Compound & Space group & Case & Method & Remark & Result \\
\hline
ZrSi$_2$ & #63 & Zr excess of 0.2 at.% & r2SCAN + transition-state theory with r2SCAN vibrations & this method missed its lab check on diffusion in compounds; a lower path may exist & diffusion activation energy Q of Si along [100] for net transport, not tracer diffusion, at 300 °C 1.37 eV; log₁₀ of the a-axis Si diffusivity for net mass transport (not the tracer diffusivity) in cm²/s at 100 °C -21.8; log₁₀ of the a-axis Si diffusivity for net mass transport (not the tracer diffusivity) in cm²/s at 300 °C -15.3; log₁₀ of the a-axis Si diffusivity for net mass transport (not the tracer diffusivity) in cm²/s at 400 °C -13.5; D$_0$ of Si along the a axis for net transport (not tracer diffusion) 0.0006 cm²/s; activation volume ΔV* of the net-transport diffusion coefficient of Si along a (not the tracer coefficient) 0.21 atomic volumes \\
OsSi & #221 & Si excess of 0.2 at.% & PBEsol + transition-state theory with r2SCAN vibrations & the same calculation in r2SCAN missed its lab check on diffusion in compounds; a lower path may exist & local Arrhenius slope at 300 °C, as an activation energy, of the net-transport (not tracer) diffusivity of Si 3.87 eV; log₁₀(D / cm² s⁻¹) for net Si transport at 100 °C (non-tracer) -53.6; log₁₀(D / cm² s⁻¹) for net Si transport at 300 °C (non-tracer) -37.6; log₁₀(D / cm² s⁻¹) for net Si transport at 400 °C (non-tracer) -32.1 \\
Rh2Si & Pnma & 0.2 at.% excess Si & PBEsol + transition-state theory with r2SCAN vibrations & the same calculation in r2SCAN missed its lab check on diffusion in compounds; a lower path may exist & diffusion activation energy Q of Si along [100] for net transport, not tracer diffusion, at 300 °C 1.77 eV; log₁₀ of the a-axis Si diffusivity for net mass transport (not the tracer diffusivity) in cm²/s at 100 °C -29.3; log₁₀ of the a-axis Si diffusivity for net mass transport (not the tracer diffusivity) in cm²/s at 300 °C -21.0; log₁₀ of the a-axis Si diffusivity for net mass transport (not the tracer diffusivity) in cm²/s at 400 °C -18.7 \\
CaSi & #63 & Ca excess of 0.2 at.% & PBEsol + transition-state theory with r2SCAN vibrations & the same calculation in r2SCAN missed its lab check on diffusion in compounds; a lower path may exist & E$_a$ of the net-transport (non-tracer) diffusivity of Si along b at 300 °C 3.09 eV; base-10 logarithm of the net-transport diffusion coefficient of silicon along [010], as distinct from its tracer value, in cm²/s at 100 °C -43.5; base-10 logarithm of the net-transport diffusion coefficient of silicon along [010], as distinct from its tracer value, in cm²/s at 300 °C -28.8; base-10 logarithm of the net-transport diffusion coefficient of silicon along [010], as distinct from its tracer value, in cm²/s at 400 °C -24.8 \\
Mo$_5$Si$_3$ & #140 & no deviation from stoichiometry & PBEsol + transition-state theory with r2SCAN vibrations & the same calculation in r2SCAN missed its lab check on diffusion in compounds; a lower path may exist & E$_a$ of Si net-transport diffusivity (not tracer) at 300 °C, ⊥ c 5.66 eV; log10[D_Si (cm² s⁻¹)] for net mass transport, not tracer diffusion, at 100 °C, ⊥ c -75.7; log10[D_Si (cm² s⁻¹)] for net mass transport, not tracer diffusion, at 300 °C, ⊥ c -49.1; log10[D_Si (cm² s⁻¹)] for net mass transport, not tracer diffusion, at 400 °C, ⊥ c -41.7 \\
HfSi$_2$ & #63 & no deviation from stoichiometry & r2SCAN + transition-state theory with r2SCAN vibrations & this method missed its lab check on diffusion in compounds; a lower path may exist & local Arrhenius slope −k$_B$ ∂ln D/∂(1/T) at 300 °C for net-transport, non-tracer D of Si along c 0.99 eV; log₁₀(D$_c$ / cm² s⁻¹) for net Si transport at 100 °C (non-tracer) -16.4; log₁₀(D$_c$ / cm² s⁻¹) for net Si transport at 300 °C (non-tracer) -11.8; log₁₀(D$_c$ / cm² s⁻¹) for net Si transport at 400 °C (non-tracer) -10.5; frequency factor D$_0$ for net transport of silicon along c, as distinct from tracer diffusion 0.0008 cm²/s; activation volume of the non-tracer, net-transport diffusivity of Si in the [001] direction 0.73 atomic volumes \\
TiSi & #62 & Si excess of 0.2 at.% & RPBE + transition-state theory with r2SCAN vibrations & the same calculation in r2SCAN missed its lab check on diffusion in compounds; leaves out a mechanism that could be faster; a lower path may exist & E$_a$ of the net-transport (non-tracer) diffusivity of Si along b at 300 °C 2.54 eV; base-10 logarithm of the net-transport diffusion coefficient of silicon along [010], as distinct from its tracer value, in cm²/s at 100 °C -40.0; base-10 logarithm of the net-transport diffusion coefficient of silicon along [010], as distinct from its tracer value, in cm²/s at 300 °C -28.0; base-10 logarithm of the net-transport diffusion coefficient of silicon along [010], as distinct from its tracer value, in cm²/s at 400 °C -24.7 \\
VSi$_2$ & #180 & Si excess of 0.2 at.% & PBEsol + transition-state theory with r2SCAN vibrations & the same calculation in r2SCAN missed its lab check on diffusion in compounds; leaves out a mechanism that could be faster; a lower path may exist & local Arrhenius slope −k$_B$ ∂ln D/∂(1/T) at 300 °C for net-transport, non-tracer D of Si along c 3.99 eV; log₁₀(D$_c$ / cm² s⁻¹) for net Si transport at 100 °C (non-tracer) -53.2; log₁₀(D$_c$ / cm² s⁻¹) for net Si transport at 300 °C (non-tracer) -34.5; log₁₀(D$_c$ / cm² s⁻¹) for net Si transport at 400 °C (non-tracer) -29.3 \\
ScSi & #63 & Si excess of 0.2 at.% & RPBE + transition-state theory with r2SCAN vibrations & the same calculation in r2SCAN missed its lab check on diffusion in compounds; a lower path may exist & local Arrhenius slope −k$_B$ ∂ln D/∂(1/T) at 300 °C for net-transport, non-tracer D of Si along c 2.00 eV; log₁₀(D$_c$ / cm² s⁻¹) for net Si transport at 100 °C (non-tracer) -33.1; log₁₀(D$_c$ / cm² s⁻¹) for net Si transport at 300 °C (non-tracer) -23.7; log₁₀(D$_c$ / cm² s⁻¹) for net Si transport at 400 °C (non-tracer) -21.1 \\
LaSi$_2$ & #141 & La excess of 0.2 at.% & RPBE + transition-state theory with r2SCAN vibrations & the same calculation in r2SCAN missed its lab check on diffusion in compounds; leaves out a mechanism that could be faster; a lower path may exist & local Arrhenius slope −k$_B$ ∂ln D/∂(1/T) at 300 °C for net-transport, non-tracer D of Si along c 0.47 eV; log₁₀(D$_c$ / cm² s⁻¹) for net Si transport at 100 °C (non-tracer) -10.2; log₁₀(D$_c$ / cm² s⁻¹) for net Si transport at 300 °C (non-tracer) -8.0; log₁₀(D$_c$ / cm² s⁻¹) for net Si transport at 400 °C (non-tracer) -7.4 \\
Ru2Si & Pnma & 0.2 at.% excess Si & PBEsol + transition-state theory with r2SCAN vibrations & the same calculation in r2SCAN missed its lab check on diffusion in compounds; a lower path may exist & diffusion activation energy Q of Si along [100] for net transport, not tracer diffusion, at 300 °C 2.69 eV; log₁₀ of the a-axis Si diffusivity for net mass transport (not the tracer diffusivity) in cm²/s at 100 °C -41.2; log₁₀ of the a-axis Si diffusivity for net mass transport (not the tracer diffusivity) in cm²/s at 300 °C -28.5; log₁₀ of the a-axis Si diffusivity for net mass transport (not the tracer diffusivity) in cm²/s at 400 °C -25.0 \\
Pt$_2$Si & #139 & Pt excess of 0.2 at.% & RPBE + transition-state theory with r2SCAN vibrations & the same calculation in r2SCAN missed its lab check on diffusion in compounds; a lower path may exist & local Arrhenius slope −k$_B$ ∂ln D/∂(1/T) at 300 °C for net-transport, non-tracer D of Si along c 2.82 eV; log₁₀(D$_c$ / cm² s⁻¹) for net Si transport at 100 °C (non-tracer) -39.7; log₁₀(D$_c$ / cm² s⁻¹) for net Si transport at 300 °C (non-tracer) -26.4; log₁₀(D$_c$ / cm² s⁻¹) for net Si transport at 400 °C (non-tracer) -22.8 \\
RhSi & #62 & no deviation from stoichiometry & PBEsol + transition-state theory with r2SCAN vibrations & the same calculation in r2SCAN missed its lab check on diffusion in compounds; a lower path may exist & local Arrhenius slope −k$_B$ ∂ln D/∂(1/T) at 300 °C for net-transport, non-tracer D of Si along c 3.46 eV; log₁₀(D$_c$ / cm² s⁻¹) for net Si transport at 100 °C (non-tracer) -46.7; log₁₀(D$_c$ / cm² s⁻¹) for net Si transport at 300 °C (non-tracer) -30.4; log₁₀(D$_c$ / cm² s⁻¹) for net Si transport at 400 °C (non-tracer) -25.9 \\
NiSi & Pnma & 0.2 at.% excess Si & PBEsol + transition-state theory with r2SCAN vibrations & the same calculation in r2SCAN missed its lab check on diffusion in compounds; a lower path may exist & local Arrhenius slope −k$_B$ ∂ln D/∂(1/T) at 300 °C for net-transport, non-tracer D of Si along c 2.15 eV; log₁₀(D$_c$ / cm² s⁻¹) for net Si transport at 100 °C (non-tracer) -33.9; log₁₀(D$_c$ / cm² s⁻¹) for net Si transport at 300 °C (non-tracer) -23.6; log₁₀(D$_c$ / cm² s⁻¹) for net Si transport at 400 °C (non-tracer) -20.8 \\
ZrSi & #63 & Si excess of 0.2 at.% & RPBE + transition-state theory with r2SCAN vibrations & the same calculation in r2SCAN missed its lab check on diffusion in compounds; a lower path may exist & E$_a$ of the net-transport (non-tracer) diffusivity of Si along b at 300 °C 3.58 eV; base-10 logarithm of the net-transport diffusion coefficient of silicon along [010], as distinct from its tracer value, in cm²/s at 100 °C -53.6; base-10 logarithm of the net-transport diffusion coefficient of silicon along [010], as distinct from its tracer value, in cm²/s at 300 °C -36.7; base-10 logarithm of the net-transport diffusion coefficient of silicon along [010], as distinct from its tracer value, in cm²/s at 400 °C -32.0 \\
CoSi & #198 & no deviation from stoichiometry & RPBE + transition-state theory with r2SCAN vibrations & the same calculation in r2SCAN missed its lab check on diffusion in compounds; a lower path may exist & local Arrhenius slope at 300 °C, as an activation energy, of the net-transport (not tracer) diffusivity of Si 2.46 eV \\